Ni2GeSi [P2_1/m] (biaxially strained by -2% in the (001) plane) was studied in r²SCAN, where its mean atomic volume equals 12 Å³/atom.
Within r²SCAN, Y4HfZr3O14 [R-3m] (biaxially strained by -3% in the (0001) plane) (remark: doubtful) is found to have an E_strained − E_unstrained of 26.51 meV/atom.
Within GGA-PBEsol, Rb2FeO4 [Cmcm] (ferromagnetic) (remark: doubtful) is found to have a computed band gap Eg of 0.8 eV.
Sc4Ir3 [R-3m] was studied in r²SCAN, where its bulk modulus B0 equals 137 GPa.